Q: What does HSE06 hybrid DFT give for Cd8Te3Se4S (space group Cm)?
A: The volume is 31 Å³/atom.

Task: estimate the r2SCAN meta-GGA result for the (100) surface of LaRh2B2N (space group I4/mmm) (5.8 Å film).
Answer: density of states within about 0.2 eV of the Fermi level 0.306 states/eV per atom

Task: estimate the DFT (PBEsol) result for Zn substituting for W in 2H-WTe2 (space group P63/mmc) (1 in 8) (remark: doubtful: the moment doesn't fit the electron count, so bands are partly filled on this k-mesh).
Answer: calculated gap between filled and empty levels 0.000 eV

Q: What does DD-r2SCANH give for FO4RbS (space group No. 2)?
A: The calculated widest gap near the Fermi level is 8.677 eV and the calculated gap between filled and empty levels is 8.677 eV.

Task: estimate the r2SCAN meta-GGA result for neutral Mn on the Pt site (site 4 of 5) in HfMn3Pt12 intermetallic (space group No. 123) (32-atom cell).
Answer: mean outward shift of the defect site's first shell of neighbours 0.011 Å and largest shift of a host atom 0.105 Å

Task: estimate the DFT (PBEsol) result for the (101) face of chromium cobalt boride Cr2CoB2 (space group No. 127) (6.5 Å film) (remark: doubtful).
Answer: density of states within about 0.2 eV of the Fermi level 1.020 states/eV per atom, spin polarisation near the Fermi level 12.91 % and largest spin moment on one atom 1.963 μB

Task: estimate the HSE06 hybrid DFT result for Cd5Se3Te2(010) surface (space group No. 160) (8.8 Å film).
Answer: electron affinity 3.9 eV

Q: What does r2SCAN meta-GGA give for alpha-polonium(110) surface (11.7 Å film)?
A: The mean distance to the nearest neighbour is 3.252 Å, the distance between the film's outermost nuclei is 9.163 Å and the shortest distance between two atoms is 3.231 Å.

Q: What does PET-OMAD-S (machine-learned potential) give for the molybdenum ruthenium germanide Mo3RuGe4 (space group No. 146)?
A: The volume is 15 Å³/atom.

Task: estimate the DFT (PBEsol) result for Ni at the vanadium position in strontium orthovanadate (space group No. 166) (1 in 4).
Answer: net spin moment of the cell 1 μB and largest spin moment on one atom 0.552 μB

Q: What does r2SCAN meta-GGA give for the (100) face of tungsten chromium boride WCrB (space group No. 62) (8.8 Å film)?
A: The surface energy is 3.5 J/m2.

Task: estimate the DD-RSH-CAM result for Y2Cu2O2SeS (space group Imma).
Answer: calculated band gap 3.1 eV

Q: What does HSE06 hybrid DFT give for Mg at the Zn position (site 3 of 3) in zinc silicate-V (space group No. 74) (1 in 8)?
A: The substitution energy is -2.9 eV.

Q: What does N12 give for a (100) film of lanthanum rhodium antimonide LaRhSb2 (about 13 Å thick (on the ordered crystal's own axes), with Lu for the outermost La)?
A: The work function is 3.8 eV.

Q: What does DFT (PBEsol) give for the neutral Ga vacancy (site 2 of 2) in indium gallium phosphide In2Ga3P5 (space group No. 119) (30-atom cell)?
A: The calculated widest gap near the Fermi level is 0.877 eV and the calculated gap between filled and empty levels is 0.000 eV.
As measured, Ga0.6In0.4P (alloy, F-43m) has an optical gap of 1.85 eV (continuous film 3-3.5 nm thick on GaP(111), made by In ion implantation and annealing, optical absorption edge extrapolation).

Task: estimate the r2SCAN meta-GGA result for Sr2ScPt4Zn3 intermetallic (space group No. 21).
Answer: density of states within about 0.4 eV of the Fermi level 0.412 states/eV per atom